Calculated properties

Formula  Theory  n-SBH [eV]
Al$_{3}$Sc(111) on top of polar orthorhombic hafnia-type ZrO$_{2}$(210)  r2SCAN+rVV10 with HSE06 band edges  1.51